DFT results

compound, space group, system, theory, net unpaired spin on all nitrogen atoms combined [electrons], net unpaired spin on all silicon atoms combined [electrons], net unpaired spin on all technetium atoms combined [electrons]
beta-Si3N4, "P6_3/m, no. 176", "Tc_Si, q = -2, S = 1/2, approximately C1 symmetry", DD-PBE0 on HSE06 geometries, 0.20, 0.07, 0.73